Calculated properties

Ca3SiO in Imma, CB electrons
functional: r2SCAN + spin-orbit coupling
remark: The undoped crystal's own electrons and holes change the coefficient by 10 μV/K or more up to 10¹⁸ per cm³ at 600 K and up to 10¹⁹ at 900 K, and the second set's often at heavier doping and lower temperature too. Those values, of which some even have their sign reversed, hang on the gap, and on giving electrons and holes the same relaxation time. r2SCAN usually makes a gap too narrow. HSE06 gives these bands a gap of 0.58 eV
absolute Seebeck coefficient S(T = 900 K) at doping level N = 1e+18 cm⁻³: 20 μV/K
absolute Seebeck coefficient S(T = 900 K) at doping level N = 1e+19 cm⁻³: -158 μV/K
absolute Seebeck coefficient S(T = 900 K) at doping level N = 1e+20 cm⁻³: -154 μV/K

NdIrSi3 in I4mm, CB electrons
functional: r2SCAN + spin-orbit coupling
remark: The undoped crystal's own electrons and holes change the coefficient by 10 μV/K or more up to 10²¹ per cm³ at 300 K, up to 10²¹ at 600 K and up to 10²¹ at 900 K, and the second set's often at heavier doping and lower temperature too. Those values, of which some even have their sign reversed, hang on the overlap, and on giving electrons and holes the same relaxation time. In the DFT code and without spin-orbit coupling, HSE06 gives these bands no gap
absolute Seebeck coefficient S(T = 900 K) at doping level N = 1e+18 cm⁻³: 5 μV/K
absolute Seebeck coefficient S(T = 900 K) at doping level N = 1e+19 cm⁻³: 5 μV/K
absolute Seebeck coefficient S(T = 900 K) at doping level N = 1e+20 cm⁻³: 5 μV/K
absolute Seebeck coefficient S(T = 900 K) at doping level N = 1e+21 cm⁻³: 3 μV/K

RbInTe2 in I4/mcm, electrons
functional: r2SCAN + spin-orbit coupling
absolute Seebeck coefficient S(T = 900 K) at doping level N = 1e+18 cm⁻³: -565 μV/K
absolute Seebeck coefficient S(T = 900 K) at doping level N = 1e+19 cm⁻³: -372 μV/K
absolute Seebeck coefficient S(T = 900 K) at doping level N = 1e+20 cm⁻³: -208 μV/K
absolute Seebeck coefficient S(T = 900 K) at doping level N = 1e+21 cm⁻³: -89 μV/K

Ba2SrIn2As4 in C2/m, valence-band holes
functional: HSE06 + spin-orbit coupling
absolute Seebeck coefficient S(T = 900 K) at doping level N = 1e+18 cm⁻³: 51 μV/K
absolute Seebeck coefficient S(T = 900 K) at doping level N = 1e+19 cm⁻³: 422 μV/K
absolute Seebeck coefficient S(T = 900 K) at doping level N = 1e+20 cm⁻³: 256 μV/K
absolute Seebeck coefficient S(T = 900 K) at doping level N = 1e+21 cm⁻³: 96 μV/K

CaCu2Ge2 in I4/mmm, electrons
functional: r2SCAN + spin-orbit coupling
remark: The undoped crystal's own electrons and holes change the coefficient by 10 μV/K or more up to 10²¹ per cm³ at 300 K, up to 10²¹ at 600 K and up to 10²¹ at 900 K, and the second set's often at heavier doping and lower temperature too. Those values, of which some even have their sign reversed, hang on the overlap, and on giving electrons and holes the same relaxation time. r2SCAN can close a real gap
absolute Seebeck coefficient S(T = 900 K) at doping level N = 1e+18 cm⁻³: 5 μV/K
absolute Seebeck coefficient S(T = 900 K) at doping level N = 1e+19 cm⁻³: 5 μV/K
absolute Seebeck coefficient S(T = 900 K) at doping level N = 1e+20 cm⁻³: 5 μV/K
absolute Seebeck coefficient S(T = 900 K) at doping level N = 1e+21 cm⁻³: 6 μV/K

Sr2CaTeO6 in P21/c, valence-band holes
functional: HSE06 + spin-orbit coupling
remark: The holes are so heavy that they may hop rather than move in bands, which the calculation assumes
absolute Seebeck coefficient S(T = 900 K) at doping level N = 1e+18 cm⁻³: 904 μV/K
absolute Seebeck coefficient S(T = 900 K) at doping level N = 1e+19 cm⁻³: 705 μV/K
absolute Seebeck coefficient S(T = 900 K) at doping level N = 1e+20 cm⁻³: 507 μV/K
absolute Seebeck coefficient S(T = 900 K) at doping level N = 1e+21 cm⁻³: 310 μV/K

LaYCu2O4 in P-3m1, CB electrons
functional: HSE06 + spin-orbit coupling
absolute Seebeck coefficient S(T = 900 K) at doping level N = 1e+18 cm⁻³: -726 μV/K
absolute Seebeck coefficient S(T = 900 K) at doping level N = 1e+19 cm⁻³: -528 μV/K
absolute Seebeck coefficient S(T = 900 K) at doping level N = 1e+20 cm⁻³: -331 μV/K
absolute Seebeck coefficient S(T = 900 K) at doping level N = 1e+21 cm⁻³: -144 μV/K

ilmenite-type CuVO3 in R-3, CB electrons
functional: HSE06 + spin-orbit coupling
absolute Seebeck coefficient S(T = 900 K) at doping level N = 1e+18 cm⁻³: -699 μV/K
absolute Seebeck coefficient S(T = 900 K) at doping level N = 1e+19 cm⁻³: -663 μV/K
absolute Seebeck coefficient S(T = 900 K) at doping level N = 1e+20 cm⁻³: -467 μV/K
absolute Seebeck coefficient S(T = 900 K) at doping level N = 1e+21 cm⁻³: -270 μV/K

YTa3O9 in P21/m, electrons
functional: HSE06 + spin-orbit coupling
absolute Seebeck coefficient S(T = 900 K) at doping level N = 1e+18 cm⁻³: -729 μV/K
absolute Seebeck coefficient S(T = 900 K) at doping level N = 1e+19 cm⁻³: -531 μV/K
absolute Seebeck coefficient S(T = 900 K) at doping level N = 1e+20 cm⁻³: -335 μV/K
absolute Seebeck coefficient S(T = 900 K) at doping level N = 1e+21 cm⁻³: -151 μV/K

orthorhombic antiperovskite Ba3SiO, valence-band holes
functional: r2SCAN + spin-orbit coupling
remark: The undoped crystal's own electrons and holes change the coefficient by 10 μV/K or more up to 10¹⁹ per cm³ at 600 K and up to 10²⁰ at 900 K, and the second set's often at heavier doping and lower temperature too. Those values, of which some even have their sign reversed, hang on the gap, and on giving electrons and holes the same relaxation time. r2SCAN usually makes a gap too narrow. HSE06 gives these bands a gap of 0.60 eV
absolute Seebeck coefficient S(T = 900 K) at doping level N = 1e+18 cm⁻³: -2 μV/K
absolute Seebeck coefficient S(T = 900 K) at doping level N = 1e+19 cm⁻³: 139 μV/K
absolute Seebeck coefficient S(T = 900 K) at doping level N = 1e+20 cm⁻³: 315 μV/K
absolute Seebeck coefficient S(T = 900 K) at doping level N = 1e+21 cm⁻³: 146 μV/K

K2O2 in Cmce, CB electrons
functional: HSE06 + spin-orbit coupling
absolute Seebeck coefficient S(T = 900 K) at doping level N = 1e+18 cm⁻³: -709 μV/K
absolute Seebeck coefficient S(T = 900 K) at doping level N = 1e+19 cm⁻³: -510 μV/K
absolute Seebeck coefficient S(T = 900 K) at doping level N = 1e+20 cm⁻³: -314 μV/K
absolute Seebeck coefficient S(T = 900 K) at doping level N = 1e+21 cm⁻³: -130 μV/K

Al5P3S3 in Pmm2, electrons
functional: r2SCAN + spin-orbit coupling
absolute Seebeck coefficient S(T = 900 K) at doping level N = 1e+18 cm⁻³: -622 μV/K
absolute Seebeck coefficient S(T = 900 K) at doping level N = 1e+19 cm⁻³: -424 μV/K
absolute Seebeck coefficient S(T = 900 K) at doping level N = 1e+20 cm⁻³: -236 μV/K
absolute Seebeck coefficient S(T = 900 K) at doping level N = 1e+21 cm⁻³: -84 μV/K

Ba3Ta2S8 in P2/m, CB electrons
functional: r2SCAN + spin-orbit coupling
remark: The undoped crystal's own electrons and holes change the coefficient by 10 μV/K or more up to 10¹⁸ per cm³ at 900 K, and the second set's often at heavier doping and lower temperature too. Those values hang on the gap, and on giving electrons and holes the same relaxation time. r2SCAN usually makes a gap too narrow. HSE06 gives these bands a gap of 1.36 eV
absolute Seebeck coefficient S(T = 900 K) at doping level N = 1e+18 cm⁻³: -499 μV/K
absolute Seebeck coefficient S(T = 900 K) at doping level N = 1e+19 cm⁻³: -362 μV/K
absolute Seebeck coefficient S(T = 900 K) at doping level N = 1e+20 cm⁻³: -176 μV/K
absolute Seebeck coefficient S(T = 900 K) at doping level N = 1e+21 cm⁻³: -29 μV/K

olivine-type CaMgGeO4, valence-band holes
functional: r2SCAN + spin-orbit coupling
absolute Seebeck coefficient S(T = 900 K) at doping level N = 1e+18 cm⁻³: 848 μV/K
absolute Seebeck coefficient S(T = 900 K) at doping level N = 1e+19 cm⁻³: 650 μV/K
absolute Seebeck coefficient S(T = 900 K) at doping level N = 1e+20 cm⁻³: 452 μV/K
absolute Seebeck coefficient S(T = 900 K) at doping level N = 1e+21 cm⁻³: 255 μV/K

BaCa2As2 in P-3m1, valence-band holes
functional: r2SCAN + spin-orbit coupling
absolute Seebeck coefficient S(T = 900 K) at doping level N = 1e+18 cm⁻³: 837 μV/K
absolute Seebeck coefficient S(T = 900 K) at doping level N = 1e+19 cm⁻³: 640 μV/K
absolute Seebeck coefficient S(T = 900 K) at doping level N = 1e+20 cm⁻³: 442 μV/K
absolute Seebeck coefficient S(T = 900 K) at doping level N = 1e+21 cm⁻³: 246 μV/K

Ca(PF6)F in P-1, CB electrons
functional: r2SCAN + spin-orbit coupling
absolute Seebeck coefficient S(T = 900 K) at doping level N = 1e+18 cm⁻³: -584 μV/K
absolute Seebeck coefficient S(T = 900 K) at doping level N = 1e+19 cm⁻³: -387 μV/K
absolute Seebeck coefficient S(T = 900 K) at doping level N = 1e+20 cm⁻³: -198 μV/K
absolute Seebeck coefficient S(T = 900 K) at doping level N = 1e+21 cm⁻³: -59 μV/K

Mg2TiSnO6 in R3, CB electrons
functional: HSE06 + spin-orbit coupling
absolute Seebeck coefficient S(T = 900 K) at doping level N = 1e+18 cm⁻³: -776 μV/K
absolute Seebeck coefficient S(T = 900 K) at doping level N = 1e+19 cm⁻³: -578 μV/K
absolute Seebeck coefficient S(T = 900 K) at doping level N = 1e+20 cm⁻³: -380 μV/K
absolute Seebeck coefficient S(T = 900 K) at doping level N = 1e+21 cm⁻³: -187 μV/K

Mg2ScO2(BO3) in Pbam, valence-band holes
functional: r2SCAN + spin-orbit coupling
absolute Seebeck coefficient S(T = 900 K) at doping level N = 1e+18 cm⁻³: 828 μV/K
absolute Seebeck coefficient S(T = 900 K) at doping level N = 1e+19 cm⁻³: 630 μV/K
absolute Seebeck coefficient S(T = 900 K) at doping level N = 1e+20 cm⁻³: 432 μV/K
absolute Seebeck coefficient S(T = 900 K) at doping level N = 1e+21 cm⁻³: 239 μV/K

Sb3SeS3 in P-1, CB electrons
functional: HSE06 + spin-orbit coupling
absolute Seebeck coefficient S(T = 900 K) at doping level N = 1e+18 cm⁻³: -4 μV/K
absolute Seebeck coefficient S(T = 900 K) at doping level N = 1e+19 cm⁻³: -4 μV/K
absolute Seebeck coefficient S(T = 900 K) at doping level N = 1e+20 cm⁻³: -4 μV/K
absolute Seebeck coefficient S(T = 900 K) at doping level N = 1e+21 cm⁻³: 1 μV/K

SnPO3F in P21/c, valence-band holes
functional: HSE06 + spin-orbit coupling
absolute Seebeck coefficient S(T = 900 K) at doping level N = 1e+18 cm⁻³: 729 μV/K
absolute Seebeck coefficient S(T = 900 K) at doping level N = 1e+19 cm⁻³: 530 μV/K
absolute Seebeck coefficient S(T = 900 K) at doping level N = 1e+20 cm⁻³: 334 μV/K
absolute Seebeck coefficient S(T = 900 K) at doping level N = 1e+21 cm⁻³: 148 μV/K

MgAl2Se4 in I-4, valence-band holes
functional: HSE06 + spin-orbit coupling
absolute Seebeck coefficient S(T = 900 K) at doping level N = 1e+18 cm⁻³: 800 μV/K
absolute Seebeck coefficient S(T = 900 K) at doping level N = 1e+19 cm⁻³: 602 μV/K
absolute Seebeck coefficient S(T = 900 K) at doping level N = 1e+20 cm⁻³: 404 μV/K
absolute Seebeck coefficient S(T = 900 K) at doping level N = 1e+21 cm⁻³: 212 μV/K

BaSrZnAs2 in Cmc21, valence-band holes
functional: HSE06 + spin-orbit coupling
absolute Seebeck coefficient S(T = 900 K) at doping level N = 1e+18 cm⁻³: 605 μV/K
absolute Seebeck coefficient S(T = 900 K) at doping level N = 1e+19 cm⁻³: 418 μV/K
absolute Seebeck coefficient S(T = 900 K) at doping level N = 1e+20 cm⁻³: 234 μV/K
absolute Seebeck coefficient S(T = 900 K) at doping level N = 1e+21 cm⁻³: 92 μV/K

Sr3Ga3SbSi2O14 in P321, valence-band holes
functional: r2SCAN + spin-orbit coupling
remark: The holes are so heavy that they may hop rather than move in bands, which the calculation assumes
absolute Seebeck coefficient S(T = 900 K) at doping level N = 1e+18 cm⁻³: 871 μV/K
absolute Seebeck coefficient S(T = 900 K) at doping level N = 1e+19 cm⁻³: 673 μV/K
absolute Seebeck coefficient S(T = 900 K) at doping level N = 1e+20 cm⁻³: 474 μV/K
absolute Seebeck coefficient S(T = 900 K) at doping level N = 1e+21 cm⁻³: 276 μV/K

Na3Sn2ClF6 in R-3c, valence-band holes
functional: r2SCAN + spin-orbit coupling
absolute Seebeck coefficient S(T = 900 K) at doping level N = 1e+18 cm⁻³: 771 μV/K
absolute Seebeck coefficient S(T = 900 K) at doping level N = 1e+19 cm⁻³: 573 μV/K
absolute Seebeck coefficient S(T = 900 K) at doping level N = 1e+20 cm⁻³: 374 μV/K
absolute Seebeck coefficient S(T = 900 K) at doping level N = 1e+21 cm⁻³: 174 μV/K